DFT results

transition-state theory on r²SCAN+rVV10 predicts that the ligand transfer F* + TiCl4 → Cl* + TiFCl3, which hands Cl to a top Cd atom (originally bonded to 7 F) on (111) surface of CdF2 (surface unit cell of 1.50 nm²) (remark: this method missed its lab check on barriers; a higher saddle may lie on the way; the products lie above the transition state) has a log10 of the rate coefficient in s⁻¹ for crossing the activation barrier from the adsorbed state, 150 °C of 6.5, a log10 of the rate coefficient in s⁻¹ for crossing the activation barrier from the adsorbed state, 250 °C of 7.8 and a log10 of the rate coefficient in s⁻¹ for crossing the activation barrier from the adsorbed state, 350 °C of 8.7.